PBEsol+D3(BJ) predicts that SnIn2ZnSb4 [Fmm2] has a theoretical band gap of 0.00 eV.

HSE predicts that ZrLa [Pm-3m] has a theoretical band gap of 0.00 eV.

HSE06@PBE predicts that W2S3Se [Cm] (+2.4% biaxial strain in the (100) plane) has a theoretical band gap of 1.07 eV.

HSE06@PBE predicts that WO3 [P-421m] (shear strain of +4.5% between the [110] and [001] directions) has a theoretical band gap of 2.81 eV. Measurements on WO3 (P21/c) find a band gap of 2.6 eV (n-type).

r²SCAN gives NiCoFe14 [I4/mmm] a theoretical band gap of 0.00 eV.

HSE06+D3(BJ) gives C36H32O4 [P-1] a theoretical band gap of 4.29 eV.

GGA-PBEsol gives Al2Nb [P6422] (in the WAl2 lattice) a theoretical band gap of 0.00 eV.

SCAN predicts that Al2NP [R3m] (at 2 GPa) has a theoretical band gap of 0.00 eV.

optB86b-vdW predicts that GaLaO3 [Imma] has a theoretical band gap of 3.57 eV. In the lab, GaLaO3 (orthorhombic perovskite, Pnma) shows a band gap of 4.4 eV.

r²SCAN gives Bi2CaO6 [P-31m] (remark: doubtful: two programs disagree under PBEsol) a theoretical band gap of 1.53 eV.

GW (G₀W₀@r2SCAN) gives Zn3P2O8 [P-1] (-1.5% [010] uniaxial strain) a theoretical band gap of 6.13 eV.

GGA-PBEsol gives SnZnCu2S4 [Pmn21] (external pressure of 12 GPa) a theoretical band gap of 0.40 eV.

HISS predicts that Mo2WTe6 [C2/m] (-1.2% (001) biaxial strain) has a theoretical band gap of 0.00 eV.

rVV10 gives PtVSe2Te2 [P-3m1] a theoretical band gap of 0.00 eV.

B1WC predicts that ordered Al0.6In0.4P0.4Sb0.6 [Cm] has a theoretical band gap of 1.50 eV.

HSE gives La2Mg3O6 [R3m] a theoretical band gap of 2.20 eV.